Calculated properties

Task: estimate the PBE0-D3(BJ) result for the gas-phase reaction Al(NEt2)3 → Al(NEt2)2 + NEt2.
Answer: length of the Al-N bond to the dissociating ligand before dissociation 1.788 angstrom, total Wiberg-Mayer bond index to the leaving ligand 0.86, relaxed force constant of the breaking bond 352 N/m, net Bader charge on the leaving group in the reactant -0.81 e and electronic bond dissociation energy without fragment relaxation 387 kJ/mol

Q: What does PBE0-D3(BJ) give for the gas-phase reaction Al(NHMe)3 → Al(NHMe)2 + NHMe?
A: The length of the Al-N bond to the dissociating ligand before dissociation is 1.773 angstrom, the total Wiberg-Mayer bond index to the leaving ligand is 0.87, the relaxed force constant of the breaking bond is 381 N/m, the net Bader charge on the leaving group in the reactant is -0.82 e and the electronic bond dissociation energy without fragment relaxation is 406 kJ/mol.

Q: What does PBE0-D3(BJ) give for the gas-phase reaction AlMe2(NHtBu) → AlMe2 + NHtBu?
A: The length of the Al-N bond to the dissociating ligand before dissociation is 1.779 angstrom, the total Wiberg-Mayer bond index to the leaving ligand is 0.97, the relaxed force constant of the breaking bond is 368 N/m, the net Bader charge on the leaving group in the reactant is -0.80 e and the electronic bond dissociation energy without fragment relaxation is 422 kJ/mol.

Task: estimate the PBE0-D3(BJ) result for the gas-phase reaction Al(NiPr2)3 → Al(NiPr2)2 + NiPr2.
Answer: length of the Al-N bond to the dissociating ligand before dissociation 1.805 angstrom, total Wiberg-Mayer bond index to the leaving ligand 0.80, relaxed force constant of the breaking bond 327 N/m, net Bader charge on the leaving group in the reactant -0.82 e and electronic bond dissociation energy without fragment relaxation 379 kJ/mol

Task: estimate the PBE0-D3(BJ) result for the gas-phase reaction AlH3(py) → AlH3 + pyridine (py: pyridine).
Answer: length of the Al-N bond to the dissociating ligand before dissociation 2.032 angstrom, total Wiberg-Mayer bond index to the leaving ligand 0.44, relaxed force constant of the breaking bond 124 N/m, net Bader charge on the leaving group in the reactant 0.01 e and electronic bond dissociation energy without fragment relaxation 158 kJ/mol

Task: estimate the PBE0-D3(BJ) result for the gas-phase reaction AlCl(NH2)2 → AlCl(NH2) + NH2.
Answer: length of the Al-N bond to the dissociating ligand before dissociation 1.757 angstrom, total Wiberg-Mayer bond index to the leaving ligand 0.90, relaxed force constant of the breaking bond 410 N/m, net Bader charge on the leaving group in the reactant -0.80 e and electronic bond dissociation energy without fragment relaxation 446 kJ/mol

Task: estimate the PBE0-D3(BJ) result for the gas-phase reaction AlMe2Cl(NH2Me) → AlMe2Cl + MeNH2.
Answer: length of the Al-N bond to the dissociating ligand before dissociation 2.041 angstrom, total Wiberg-Mayer bond index to the leaving ligand 0.40, relaxed force constant of the breaking bond 118 N/m, net Bader charge on the leaving group in the reactant 0.02 e and electronic bond dissociation energy without fragment relaxation 163 kJ/mol

Q: What does PBE0-D3(BJ) give for the gas-phase reaction AlH2(NiPr2) → AlH2 + NiPr2?
A: The length of the Al-N bond to the dissociating ligand before dissociation is 1.776 angstrom, the total Wiberg-Mayer bond index to the leaving ligand is 1.00, the relaxed force constant of the breaking bond is 378 N/m, the net Bader charge on the leaving group in the reactant is -0.78 e and the electronic bond dissociation energy without fragment relaxation is 400 kJ/mol.

Task: estimate the PBE0-D3(BJ) result for the gas-phase reaction AlCl2(NiPr2) → AlCl2 + NiPr2.
Answer: length of the Al-N bond to the dissociating ligand before dissociation 1.758 angstrom, total Wiberg-Mayer bond index to the leaving ligand 0.94, relaxed force constant of the breaking bond 407 N/m, net Bader charge on the leaving group in the reactant -0.76 e and electronic bond dissociation energy without fragment relaxation 391 kJ/mol